compound, symmetry, theory, remark, formation energy per atom [eV atom⁻¹]
TiMnSe4, P2/m, PET-OMat-S (machine-learned potential), doubtful: it includes the strain energy of another functional's geometry, -0.78
strontium magnesium copper arsenide Sr₃Mg₂Cu₂As₄, "P-3m1, #164", DFT (r2SCAN), -, -1.04